First-principles data

SevenNet-l3i5 (machine-learned potential) run on Al₂Cu₃S₆ (R3) finished: ΔE_f = -0.56 eV atom⁻¹
PBE+D3(BJ) run on ZnIn2SiO6 (P-6m2) finished: ΔE_f = -1.71 eV atom⁻¹
PBEsol run on InBNAs (P3m1) finished: ΔE_f = -0.10 eV atom⁻¹
revPBE run on Ge2ZrTiO6 (I4mm) (remark: doubtful: it includes the strain energy of another functional's geometry) finished: ΔE_f = -2.08 eV atom⁻¹